Computed values

cubic V₂MoCu (Fm-3m) was studied in PBEsol, where its unscreened plasma energy averaged over polarisation directions equals 4.120 eV, its product of resistivity and electron mean free path, averaged over directions equals 7.334 10⁻¹⁶ Ω m², its ν_VRH equals 0.402, its polycrystalline longitudinal sound velocity equals 5.730 km s⁻¹, its speed of sound (shear waves, polycrystal) equals 2.318 km s⁻¹ and its Debye temperature ΘD from the average sound velocity equals 330.4 K. Within PBEsol, tetragonal ZrTaSn (P4/nmm) is found to have an unscreened plasma energy averaged over polarisation directions of 3.862 eV, an in-plane Drude plasma frequency of 4.369 eV, a c-axis unscreened plasma energy of 2.564 eV, a product of resistivity and electron mean free path, averaged over directions of 17.41 10⁻¹⁶ Ω m², a ρλ perpendicular to the c-axis of 14.60 10⁻¹⁶ Ω m² and a ρλ figure of merit for c-axis transport of 28.30 10⁻¹⁶ Ω m². cubic CoIn₄ (Pm-3m) was studied in PBEsol, where its unscreened plasma energy averaged over polarisation directions equals 4.545 eV, its product of resistivity and electron mean free path, averaged over directions equals 15.87 10⁻¹⁶ Ω m², its ν_VRH equals 0.339, its polycrystalline longitudinal sound velocity equals 3.634 km s⁻¹, its speed of sound (shear waves, polycrystal) equals 1.794 km s⁻¹ and its Debye temperature ΘD from the average sound velocity equals 208.6 K. Within PBEsol, tetragonal Hf₂Ge (I4/mcm) (+3% uniaxial strain along [100]) is found to have an unscreened plasma energy averaged over polarisation directions of 3.649 eV, a product of resistivity and electron mean free path, averaged over directions of 18.94 10⁻¹⁶ Ω m², a strain energy per atom of 11.22 meV per atom and a stress along the uniaxial loading direction (positive for tension) of 6.236 GPa. cubic NaPd₂ (Fd-3m) was studied in PBEsol, where its unscreened plasma energy averaged over polarisation directions equals 4.974 eV, its product of resistivity and electron mean free path, averaged over directions equals 12.04 10⁻¹⁶ Ω m², its ν_VRH equals 0.283, its polycrystalline longitudinal sound velocity equals 4.635 km s⁻¹, its speed of sound (shear waves, polycrystal) equals 2.549 km s⁻¹ and its Debye temperature ΘD from the average sound velocity equals 326.4 K. Within r2SCAN, TiAu5 (P-62m) is found to have an unscreened plasma energy averaged over polarisation directions of 4.548 eV, an in-plane Drude plasma frequency of 4.431 eV, a c-axis unscreened plasma energy of 4.774 eV, a product of resistivity and electron mean free path, averaged over directions of 11.44 10⁻¹⁶ Ω m², a ρλ perpendicular to the c-axis of 12.72 10⁻¹⁶ Ω m² and a ρλ figure of merit for c-axis transport of 9.533 10⁻¹⁶ Ω m². tetragonal Sr₄ZnAl (P4/mmm) was studied in r2SCAN, where its unscreened plasma energy averaged over polarisation directions equals 3.209 eV, its in-plane Drude plasma frequency equals 3.270 eV, its c-axis unscreened plasma energy equals 3.083 eV, its product of resistivity and electron mean free path, averaged over directions equals 23.27 10⁻¹⁶ Ω m², its ρλ perpendicular to the c-axis equals 22.03 10⁻¹⁶ Ω m² and its ρλ figure of merit for c-axis transport equals 26.21 10⁻¹⁶ Ω m². hexagonal BaGeAs (P-6m2) was studied in PBEsol, where its unscreened plasma energy averaged over polarisation directions equals 4.617 eV, its in-plane Drude plasma frequency equals 5.016 eV, its c-axis unscreened plasma energy equals 3.689 eV, its product of resistivity and electron mean free path, averaged over directions equals 17.93 10⁻¹⁶ Ω m², its ρλ perpendicular to the c-axis equals 15.74 10⁻¹⁶ Ω m² and its ρλ figure of merit for c-axis transport equals 24.86 10⁻¹⁶ Ω m².